| Formula | Functional | Remark | Zero-frequency dielectric constant |
|---|---|---|---|
| amorphous aluminum boron silicon oxide (Al₀.₆₂B₀.₂Si₀.₁₈O₁.₅₉) | r²SCAN | a learned potential made the glass | 6.41 |
| amorphous indium magnesium tin oxide (In₀.₇Mg₀.₂Sn₀.₁O₁.₄₅) | r²SCAN | a learned potential made the glass | 15.3 |
| amorphous zinc tin gallium oxide (Zn₀.₅₇Sn₀.₂₅Ga₀.₁₈O₁.₃₄) | r²SCAN | a learned potential made the glass | 16.3 |
| amorphous Al95Sr5 oxide | r²SCAN | a learned potential made the glass | 9.31 |
| amorphous Si46N33H21 at 2.543 g/cm³ | r²SCAN | a learned potential made the glass | 9.62 |
| amorphous Al76La16Ti8 oxide | r²SCAN | a learned potential made the glass | 12.6 |
| amorphous La51Ti27Al22 oxide | r²SCAN | a learned potential made the glass | 20.1 |
| a-Si₀.₈₉₂N₀.₁₀₈:H (7 at.% H, mass density 2.191 g cm⁻³) | r²SCAN | a learned potential made the glass | 14.7 |